DFT results

formula; symmetry; system; theory; remark; surface energy [J/m²]
tetragonal TaNb₂C₃; P4/nmm; (100)-oriented surface, film 6.3 angstroms in thickness; optB88-vdW; doubtful: it includes the strain energy of another functional's geometry; 3.43
cubic TiIrZn₂; F4̄3m; (110)-oriented surface, film 8.6 angstroms in thickness; HISS+SOC; doubtful: it includes the strain energy of another functional's geometry; 1.75